Formula & Space group & System & Theory & Result \\
\hline
AlCaFGeO$_{4}$ & C2/c, No. 15 & - & GGA-PBEsol & electron effective mass 0.43 m_e \\
SrIr4Ga2Ge4 & I-42m & (001) surface, 4.5 Å film & HSE06 hybrid DFT & work function φ 4.9 eV \\